Computed values

With DFT (r2SCAN), we obtain for orthorhombic RhIrPt14 in Amm2, No. 38 a theoretical Eg of 0.00 eV. Calculations on trigonal Pr2SnI2 in P-3m1, No. 164 with hybrid DFT (HSE06) (remark: 4f levels left out) yield a theoretical Eg of 0.18 eV.